Computed values

DFT-HSE06 predicts that a two-Si-backed N dangling-bond trap near Si3N4 on polar-face Al0.25Ga0.75N (a-Si3N4/Al0.25Ga0.75N(000-1) N-face, interface 2, 3.4 Å into the a-Si3N4) (remark: one site in one model) has a net spin moment (charge state 0) of 1 μB, a length of the N atom's shortest bond, to Si (charge state 0) of 1.741 Å, an intrinsic atomic orbital (IAO) charge of the N atom (charge state 0) of -0.82 e and a largest Hirshfeld spin of one atom, on N (charge state 0) of 0.65 μB.
DFT-HSE06 predicts that O on Ge's site in diamond-cubic Ge [Fd-3m] (net spin 0 μB at charge 0 and 1 μB at charge -1) (remark: it has rearranged away from the named sites) has a transition level above valence band (0/-1) of 0.33 eV and a transition level below conduction band (0/-1) of 0.46 eV. When Ge (Fd-3m) is measured, the defect level above the valence band is 0.3 eV (for O, acceptor (0/-), substitutional).
r2SCAN ΔSCF on r2SCAN+rVV10 geometries gives an O atom (in a molecule with no bond to the surface; bonded to C; accepting 2 H bonds from O) of intact adsorbed acetylacetone (enol) on α-cristobalite SiO2 (101) with silanol number α_OH = 4.9 nm⁻² (single silanols) (0.61 nm⁻² coverage) (remark: its lab check passed, but had no case like this) a core-level O 1s binding energy (from the vacuum level of the adsorbate-free surface, calibrated to one measured line) of 537.83 eV, a core-level O 1s binding-energy shift (relative to the substrate's own line) of -0.14 eV, an initial-state part of the O 1s shift (relative to the substrate's own line) of 0.35 eV and a final-state (screening) part of the O 1s shift (relative to the substrate's own line) of -0.49 eV.
r2SCAN-D4//ωB97X-D3(BJ) predicts that the gas-phase dissociative ionization e⁻ + OsOF3 → OsOF2 + F⁺ + 2 e⁻ (remark: not checked against measurements) has a thermochemical threshold energy at 0 K of 21.56 eV.
rev-vdW-DF2 predicts that the dissociation of MoO2(HCl)NCl* into MoO2NCl* and HCl* on Mo/N-terminated β-Mo2N(001) (remark: this method puts whole depositions too far uphill) has a reaction energy (each species adsorbed separately) of -0.14 eV.
r2SCAN-D4//ωB97X-D3(BJ) gives the gas-phase dissociation SbH2(OEt) → SbH2 + OEt (remark: not checked against measurements; a structure keeps a stray imaginary mode) a bond dissociation energy at 0 K of 2.50 eV.
rev-vdW-DF2//r2SCAN+rVV10 gives the reaction O-H* + MoCl5 → O-MoCl4* + HCl at a full inhibitor layer of aniline (bound by aniline + OH* → C6H6N* + H2O; 2.3 per nm²) on monoclinic ZrO2(-111), hydroxylated (4.5 bridging OH per nm²) (1.33 nm² periodic slab model) (remark: not checked against measurements; the separated products may be too high) a reaction energy (from the separated reactants to the separated products) of -0.50 eV.
harmonic transition-state theory on RPBE//rev-vdW-DF2 gives the reaction NH* + O* → OH* + N* on Al/Co-terminated CoAl(110) a log10 of the forward rate constant in s⁻¹ (200 °C, per site at unit coverages) of -0.7, a log10 of the forward rate constant in s⁻¹ (300 °C, per site at unit coverages) of 1.7, a log10 of the forward rate constant in s⁻¹ (400 °C, per site at unit coverages) of 3.4 and a log10 of the backward rate constant in s⁻¹ (300 °C, per site at unit coverages) of 6.6.
transition-state theory on optB88-vdW//r2SCAN+rVV10 gives the reaction Hacac → acac* + H* (by O-H scission; Hacac = acetylacetone (enol)) on clean (110) facet of W (A = 1.13 nm², P = 10 Pa) (remark: r2SCAN+rVV10 missed its lab check on sticking probabilities; with estimated vibrations) a log10 of the rate constant of the reaction from the adsorbed state in s⁻¹ (250 °C) of 6.5.
r2SCAN+rVV10//rev-vdW-DF2 gives CHC adsorbed on Al-terminated RuAl(100) (remark: the same calculation in rev-vdW-DF2 missed its lab check) a formation energy (against CH4(g) and H2(g)) of 3.90 eV.
PBEsol ΔSCF on r2SCAN geometries gives O on N's site in Si2N2O [Cmc21] (charge +1, atom: Si with 2 O at 1.60 to 1.80 Å and 2 N at 1.69 Å, 1.8 Å from the defect) (remark: such values missed their lab check; the frozen core may make Si's shifts 10 to 20% too large) a core-level Si 2p binding-energy shift (relative to the perfect crystal) of 1.53 eV.
DFT (LDA) predicts that Al-substituted rutile TiO2 (16-f.u. supercell, 2 Al_Ti, 1 oxygen vacancy) (lowest arrangement found, (101) film at 0% biaxial strain, space group Fmm2, the ideal rutile cell's axes) (remark: not checked against measurements; functionals give different space groups; for one orientation of the dopants; the cell is polar, so this may be a frozen ferroelectric's response; undoped rutile TiO2 comes out much too soft; includes local shifts around the defects) has an ionic polarization from formal charges of 7.9 μC/cm².